[LDA] Sn2GeSi5 (Cmm2, orthorhombic): G_VRH = 50.25 GPa, E_Hill = 123.9 GPa, Poisson's ratio (Hill) = 0.232, empirical Vickers hardness estimate = 7.588 GPa, longitudinal wave velocity of the polycrystalline aggregate = 5.926 km s⁻¹
[SevenNet-0+D3(BJ) (machine-learned potential)] ZrSb2O6F2 (P-3m1, trigonal): G_VRH = 24.87 GPa, E_Hill = 63.60 GPa, second-order elastic constant C11 = 148.7 GPa, second-order elastic constant C12 = 73.71 GPa, second-order elastic constant C13 = 29.57 GPa, second-order elastic constant C33 = 29.98 GPa
[MACE-MPA-0 (machine-learned potential)] K2AuBr3Cl (Amm2, orthorhombic): G_VRH = 5.31 GPa, E_Hill = 13.74 GPa, maximum zone-centre vibrational frequency of the computational cell = 210.1 cm^-1, K2AuBr4–K2AuCl4 mixing energy (P4/mmm endmembers as reference) = 1.119 meV per atom, Poisson's ratio (Hill) = 0.294, longitudinal wave velocity of the polycrystalline aggregate = 2.221 km s⁻¹
[GGA-PBEsol] TlAsSe2 (R3m, rhombohedral): G_VRH = 22.85 GPa, E_Hill = 58.78 GPa, second-order elastic constant C11 = 76.82 GPa, second-order elastic constant C12 = 28.55 GPa, second-order elastic constant C13 = 31.54 GPa
[MACE-MPA-0 (machine-learned potential)] Mg4HfGe3O12 (P-1, triclinic): G_VRH = 104.7 GPa, E_Hill = 263.0 GPa, Poisson's ratio (Hill) = 0.256, longitudinal wave velocity of the polycrystalline aggregate = 7.502 km s⁻¹, transverse wave speed c_T in a polycrystalline solid = 4.297 km s⁻¹, elastic Debye temperature θ_D = 658.9 K
[PET-OMAD-S (machine-learned potential)] Al2B3P5 (Imm2, orthorhombic): G_VRH = 79.42 GPa, E_Hill = 194.7 GPa, Poisson's ratio (Hill) = 0.226, empirical Vickers hardness estimate = 11.99 GPa, longitudinal wave velocity of the polycrystalline aggregate = 9.034 km s⁻¹, transverse wave speed c_T in a polycrystalline solid = 5.375 km s⁻¹
[GGA-PBEsol] RbBa2SbO (P4/mmm, tetragonal): G_VRH = 24.72 GPa, E_Hill = 61.20 GPa, second-order elastic constant C11 = 72.03 GPa, second-order elastic constant C12 = 32.08 GPa, second-order elastic constant C13 = 15.27 GPa, second-order elastic constant C33 = 80.97 GPa
[SevenNet-l3i5+D3(BJ) (machine-learned potential)] K3RbBeSb2 (R3m): G_VRH = 3.86 GPa, E_Hill = 10.58 GPa, second-order elastic constant C11 = 22.42 GPa, second-order elastic constant C12 = 10.03 GPa, second-order elastic constant C13 = 7.33 GPa, second-order elastic constant C33 = 28.09 GPa
[Stillinger-Weber (force field)] Hg3STe2 (Cmc2_1, orthorhombic): G_VRH = 16.02 GPa, E_Hill = 43.30 GPa, maximum zone-centre vibrational frequency of the computational cell = 334.8 cm^-1, Poisson's ratio (Hill) = 0.351, longitudinal wave velocity of the polycrystalline aggregate = 2.943 km s⁻¹, transverse wave speed c_T in a polycrystalline solid = 1.410 km s⁻¹
[GGA-PBEsol] SnSi5 (I-4m2, tetragonal): G_VRH = 51.18 GPa, E_Hill = 127.0 GPa, second-order elastic constant C11 = 158.3 GPa, second-order elastic constant C12 = 30.93 GPa, second-order elastic constant C13 = 55.54 GPa
[PET-MAD-S 1.6+D3(BJ) (machine-learned potential)] Hf2PtSe2S2Te2 (Cm, monoclinic): G_VRH = 21.73 GPa, E_Hill = 54.02 GPa, maximum zone-centre vibrational frequency of the computational cell = 346.6 cm^-1, Poisson's ratio (Hill) = 0.243
[r²SCAN] TiAg2 (P4/nmm, tetragonal): G_VRH = 35.37 GPa, E_Hill = 95.73 GPa, second-order elastic constant C11 = 189.9 GPa, second-order elastic constant C12 = 48.41 GPa, second-order elastic constant C13 = 94.68 GPa, second-order elastic constant C33 = 125.4 GPa
[GGA-PBEsol] LaAsO3 (R3m, rhombohedral): G_VRH = 12.39 GPa, E_Hill = 34.41 GPa, second-order elastic constant C11 = 124.4 GPa, second-order elastic constant C12 = 93.73 GPa, second-order elastic constant C13 = 42.72 GPa
[PET-OMAD-S (machine-learned potential)] In2BP3 (I-4m2): G_VRH = 37.32 GPa, E_Hill = 97.71 GPa, second-order elastic constant C11 = 139.6 GPa, second-order elastic constant C12 = 42.65 GPa, second-order elastic constant C13 = 64.22 GPa, second-order elastic constant C33 = 151.5 GPa
[PET-OMat-S (machine-learned potential)] Hf3ZrCN3 (P3m1): G_VRH = 142.5 GPa, E_Hill = 355.2 GPa, second-order elastic constant C11 = 448.9 GPa, second-order elastic constant C12 = 143.3 GPa, second-order elastic constant C13 = 100.7 GPa, second-order elastic constant C33 = 510.5 GPa
[PET-OMAD-S (machine-learned potential)] In4AlSb5 (R3m, rhombohedral): G_VRH = 21.60 GPa, E_Hill = 55.35 GPa, second-order elastic constant C11 = 72.73 GPa, second-order elastic constant C12 = 25.08 GPa, second-order elastic constant C13 = 24.73 GPa, second-order elastic constant C33 = 85.65 GPa
[MACE-MPA-0 (machine-learned potential)] FeMn2Pt2Ni4 (Immm, orthorhombic) (remark: not the ground state): G_VRH = 76.05 GPa, E_Hill = 198.8 GPa, maximum zone-centre vibrational frequency of the computational cell = 232.8 cm^-1, FePt4Ni4–FeMn4Ni4 mixing energy (I4/mmm endmembers as reference) = -63.25 meV per atom, Poisson's ratio (Hill) = 0.307, longitudinal wave velocity of the polycrystalline aggregate = 4.887 km s⁻¹
[MACE-MPA-0 (machine-learned potential)] Ag2Ga2S3Te (C2, monoclinic): G_VRH = 16.11 GPa, E_Hill = 43.37 GPa, maximum zone-centre vibrational frequency of the computational cell = 314.7 cm^-1, Poisson's ratio (Hill) = 0.346, longitudinal wave velocity of the polycrystalline aggregate = 3.723 km s⁻¹, transverse wave speed c_T in a polycrystalline solid = 1.808 km s⁻¹
[MACE-MPA-0 (machine-learned potential)] Ba2Y2O5 (C2/m, monoclinic): G_VRH = 38.93 GPa, E_Hill = 103.0 GPa, Poisson's ratio (Hill) = 0.322, longitudinal wave velocity of the polycrystalline aggregate = 5.211 km s⁻¹, transverse wave speed c_T in a polycrystalline solid = 2.668 km s⁻¹, elastic Debye temperature θ_D = 339.7 K
[PET-OMat-S (machine-learned potential)] CrAgTe4 (P2/m, monoclinic) (remark: not the ground state): G_VRH = 15.46 GPa, E_Hill = 38.56 GPa, Poisson's ratio (Hill) = 0.247, longitudinal wave velocity of the polycrystalline aggregate = 2.657 km s⁻¹, transverse wave speed c_T in a polycrystalline solid = 1.540 km s⁻¹, elastic Debye temperature θ_D = 166.7 K
[GGA-PBEsol] In3AlSbP3 (Pm, monoclinic): G_VRH = 28.31 GPa, E_Hill = 73.63 GPa, maximum zone-centre vibrational frequency of the computational cell = 387.4 cm^-1, Poisson's ratio (Hill) = 0.300, empirical Vickers hardness estimate = 4.275 GPa, longitudinal wave velocity of the polycrystalline aggregate = 4.607 km s⁻¹
[GGA-PBEsol] YZr5Al4 (P4/mmm): G_VRH = 44.64 GPa, E_Hill = 115.8 GPa, second-order elastic constant C11 = 152.8 GPa, second-order elastic constant C12 = 63.74 GPa, second-order elastic constant C13 = 70.67 GPa, second-order elastic constant C33 = 142.1 GPa
[SevenNet-0 (machine-learned potential)] ScW2Al4 (I4/mmm, tetragonal): G_VRH = 36.43 GPa, E_Hill = 100.9 GPa, second-order elastic constant C11 = 182.5 GPa, second-order elastic constant C12 = 129.0 GPa, second-order elastic constant C13 = 113.4 GPa, second-order elastic constant C33 = 235.9 GPa
[GGA-PBEsol] Cu2Ga2SeSTe2 (C2, monoclinic): G_VRH = 28.98 GPa, E_Hill = 75.72 GPa, maximum zone-centre vibrational frequency of the computational cell = 300.7 cm^-1, CuGaSTe–CuGaSeTe mixing energy (I212121 endmembers as reference) = -1.935 meV per atom, Poisson's ratio (Hill) = 0.306, longitudinal wave velocity of the polycrystalline aggregate = 4.276 km s⁻¹
[PET-OMat-S (machine-learned potential)] PbGe3 (P-4m2, tetragonal): G_VRH = 23.34 GPa, E_Hill = 59.95 GPa, second-order elastic constant C11 = 79.27 GPa, second-order elastic constant C12 = 25.57 GPa, second-order elastic constant C13 = 34.87 GPa, second-order elastic constant C33 = 67.35 GPa
[PET-OMAD-S (machine-learned potential)] SrAu2As2 (I4/mmm, tetragonal): G_VRH = 13.07 GPa, E_Hill = 37.09 GPa, second-order elastic constant C11 = 103.4 GPa, second-order elastic constant C12 = 44.30 GPa, second-order elastic constant C13 = 73.26 GPa, second-order elastic constant C33 = 119.2 GPa
[GGA-PBEsol] PbAg2Se2 (P-3m1, trigonal): G_VRH = 18.52 GPa, E_Hill = 50.56 GPa, second-order elastic constant C11 = 87.87 GPa, second-order elastic constant C12 = 50.10 GPa, second-order elastic constant C13 = 49.35 GPa, second-order elastic constant C33 = 87.23 GPa
[GGA-PBEsol] BaHgPH (P4/nmm, tetragonal): G_VRH = 18.96 GPa, E_Hill = 49.56 GPa, second-order elastic constant C11 = 97.16 GPa, second-order elastic constant C12 = 29.94 GPa, second-order elastic constant C13 = 33.85 GPa, second-order elastic constant C33 = 38.70 GPa
[PET-OMat-S (machine-learned potential)] BaCaSr2Au8 (C2/m, monoclinic): G_VRH = 12.39 GPa, E_Hill = 34.01 GPa, maximum zone-centre vibrational frequency of the computational cell = 135.8 cm^-1, Poisson's ratio (Hill) = 0.372, longitudinal wave velocity of the polycrystalline aggregate = 2.454 km s⁻¹, transverse wave speed c_T in a polycrystalline solid = 1.107 km s⁻¹
[rVV10] WPt2S2Se4 (P3m1, trigonal): G_VRH = 25.81 GPa, E_Hill = 65.34 GPa, second-order elastic constant C11 = 139.1 GPa, second-order elastic constant C12 = 45.07 GPa, second-order elastic constant C13 = 27.93 GPa, second-order elastic constant C33 = 36.65 GPa
[PET-OMat-S (machine-learned potential)] MgNaAgSnS4 (I-4, tetragonal): G_VRH = 12.66 GPa, E_Hill = 34.39 GPa, second-order elastic constant C11 = 52.31 GPa, second-order elastic constant C12 = 36.16 GPa, second-order elastic constant C13 = 34.87 GPa, second-order elastic constant C33 = 49.08 GPa
[PET-OMat-S (machine-learned potential)] Fe5S4 (I4/m, tetragonal): G_VRH = 43.89 GPa, E_Hill = 62.05 GPa, second-order elastic constant C11 = 75.06 GPa, second-order elastic constant C12 = 31.63 GPa, second-order elastic constant C13 = -28.33 GPa, second-order elastic constant C33 = 44.13 GPa